1. Ge₂Hf₃C₃Sn₂ (R3m): r2SCAN mean density of states in a window of roughly ±0.2 eV centred on E_F 0.255 states/eV per atom
2. ordered AlP₀.₅Sb₀.₅ (R3m), using the Al₂AsSb cell parameters: PET-OMat-S (machine-learned potential) (remark: without LO-TO splitting) ω_max(Γ) 379 cm-1